* Zn4SeS3 (P-43m), B on Zn's site, an ordered alloy: hybrid DFT (HSE06) distance from the B atom to its nearest neighbour, S (charge +1) 1.98 Å, displacement of the B atom from the lattice site (charge +1) 0.03 Å, distance from the B atom to its nearest neighbour, S (charge -1) 1.91 Å, displacement of the B atom from the lattice site (charge -1) 1.16 Å